First-principles data

tetragonal Co2Ni3Ag [P4/mmm] by MGGAC -> magnetic moment 0.97 μB per atom
rhombohedral Ga2Al5As4Sb3 [R3m] by MACE-MPA-0 (machine-learned potential) -> lowest optical phonon at the zone centre (negative if imaginary) 29.23 cm⁻¹